Calculated properties

SG4 predicts that PbSn5Te6 [C2/m, no. 12] has a min. optical phonon freq. at Γ (imag. as negative) of 38.99 cm-1. r²SCAN gives SnGe5C2 [R3m] (+0.75% biaxial strain in the (0001) plane) a min. optical phonon freq. at Γ (imag. as negative) of 52.80 cm-1. SevenNet-0 (machine-learned potential) gives CaRhSi [P4/nmm] a min. optical phonon freq. at Γ (imag. as negative) of 121.5 cm-1. r²SCAN+D3(BJ) predicts that 3R-MoSe2 [R3m] (+0.75% uniaxial strain along [11-20]) has a min. optical phonon freq. at Γ (imag. as negative) of 170.1 cm-1.